- tetragonal BTO: SOGGA softest optical mode frequency at q = 0 (negative if unstable) -106.1 1/cm, average high-frequency dielectric constant 6.398, n_avg (long-wavelength limit, mean over directions) 2.529, birefringence (n_e − n_o) -0.114 [measured: electronic permittivity = 5.4, refractive index = 2.4 (average), size of the birefringence = 0.072 (tetragonal, single crystal, at 546.1 nm)]
- LiGaSeS in I212121: DFT (r2SCAN) softest optical mode frequency at q = 0 (negative if unstable) 90.69 1/cm, average high-frequency dielectric constant 4.967, n_avg (long-wavelength limit, mean over directions) 2.229
- GeSi6C in R3m, #160: DFT (r2SCAN) softest optical mode frequency at q = 0 (negative if unstable) 91.30 1/cm
- K2CuI in Cmcm: DFT (PBEsol) softest optical mode frequency at q = 0 (negative if unstable) 18.50 1/cm
- TiS (titanium monosulfide) in P-6m2, #187: DFT (r2SCAN) softest optical mode frequency at q = 0 (negative if unstable) 322.8 1/cm
- InNaK2F6 in I4/m, #87: hybrid DFT (HSE06) softest optical mode frequency at q = 0 (negative if unstable) -31.52 1/cm
- In4LaCa in Imm2, #44, uniaxial strain ∥ [100]: -2%: DFT (PBEsol) softest optical mode frequency at q = 0 (negative if unstable) 35.46 1/cm
- FeTlB2O6 in R-3, #148, using the InFeB2O6 cell parameters: DFT (r2SCAN) softest optical mode frequency at q = 0 (negative if unstable) 141.3 1/cm